Simulation summary

crystal; system; method; remark; result
amorphous Ga₂O₃; O atom (of those within 4 Å) whose 1s level changes most at an O vacancy holding two H (charge 0); LAK on r²SCAN geometries; "such values missed their lab check; a learned potential made the glass"; "average absolute ¹⁷O quadrupole coupling constant C_Q for 8 sites 5.33 MHz; ¹⁷O C_Q magnitude (min of 8 sites) 4.15 MHz; largest absolute ¹⁷O quadrupole coupling constant C_Q among 8 sites 6.25 MHz; 1σ width of the distribution of oxygen-17 quadrupolar coupling (C_Q) magnitudes over 8 sites 0.68 MHz"
non-crystalline In–Ga–Zn oxide with [In]:[Ga]:[Zn] = 2:1:1; "O atom (of those within 4 Å) whose 1s level changes most at an O vacancy holding one H (charge -1; with two electrons trapped on metals)"; HSE06 on r²SCAN geometries; "such values missed their lab check; a learned potential made the glass; most sites may ionize in a larger cell; some sites aren't minima in HSE06; some sites include a lasting rearrangement of the glass; most sites are probably less stable than at charge +1"; "site-averaged ¹⁷O quadrupolar coupling magnitude abs(C_Q) over 5 sites bonded to 3 In 5.64 MHz; 3-site mean of the magnitude of C_Q = eQV_zz/h for O-17 bound to 3 In and 1 Zn 2.19 MHz; ¹⁷O quadrupole coupling constant magnitude C_Q averaged over the 5 sites where the ¹⁷O bonds to 1 In, 1 Ga and 1 Zn 4.45 MHz"